Computed values

crystal; case; theory; remark; axial hyperfine parameter b of ⁹¹Zr (defined by A∥ = a + 2b) [MHz]
baddeleyite (zirconium dioxide); C on the O site adjacent to Cl on the O site, charge 0, spin 1/2, on the O site with 4 Zr at a mean 2.21 Å and the O site with 3 Zr at a mean 2.09 Å, about C1 symmetry, nucleus: Zr with 6 O at 2.03 to 2.22 Å and 1 Cl at 2.44 Å, 4.71 Å from the atom with the most spin; DD-PBE0 on HSE06 geometries; "this charge is never the stable one; the isotropic part lacks core polarization"; -2.46